Computed values

compound, case, functional, remark, "fluorine binding energy relative to the interstitial 7.1 Å inside Si0.75Ge0.25, with the Fermi level at the valence band maximum of Si0.75Ge0.25 (positive if bound) [eV]", "energy gained by moving F from an interstitial site 7.1 Å into Si0.75Ge0.25 to the bound site, EF at the gap centre of Si0.75Ge0.25 [eV]", "binding energy of F (positive for bound) referenced to the F interstitial 7.1 Å deep in Si0.75Ge0.25, EF at the conduction-band minimum of Si0.75Ge0.25 [eV]"
a Ge dangling bond (backed by two Si and one Ge) with added F near the interface of SiO2 on relaxed Si0.75Ge0.25(001), 0.9 Å into the Si0.75Ge0.25 from interface 1, r²SCAN, "one site in one model; the site was built around H, so may be tight; a lower structure may be missing; not checked against measurements", 1.92, 2.17, 1.66